Computed values

r²SCAN gives Er3Au3Sb4 [No. 220] a highest phonon frequency ω_max of 178 cm^-1, an average phonon frequency of 102 cm^-1, a Debye characteristic temperature from the first moment of the phonon spectrum of 195 K, a maximum phonon gap width Δω_max of 0 cm^-1, a zero-point energy correction of 18.9 meV per atom and a specific heat at constant volume at 298 K of 0.154 kJ/(kg K).
r²SCAN predicts that Ba3SrGe2O8 [No. 164] (remark: has imaginary modes; without LO-TO splitting) has a top zone-centre optical mode of 820 cm^-1.
r²SCAN + spin-orbit coupling predicts that holes in Bi2OSe2 [P4/nmm] (remark: The undoped crystal's own electrons and holes change the coefficient by 10 μV/K or more up to 10¹⁹ per cm³ at 600 K and up to 10²⁰ at 900 K, and the second set's often at heavier doping and lower temperature too. Those values, of which some even have their sign reversed, hang on the gap, and on giving electrons and holes the same relaxation time. r2SCAN usually makes a gap too narrow. HSE06 gives these bands a gap of 0.48 eV) has a peak thermoelectric power factor per relaxation time at room temperature of 20 ×10¹⁰ W/(m K² s), a peak thermoelectric power factor per relaxation time at 600 K of 43 ×10¹⁰ W/(m K² s) and a peak thermoelectric power factor per relaxation time at 900 K of 66 ×10¹⁰ W/(m K² s).
r²SCAN+rVV10 gives TaNiTe2 [No. 53] an average volume per atom of 22.6 A^3/atom.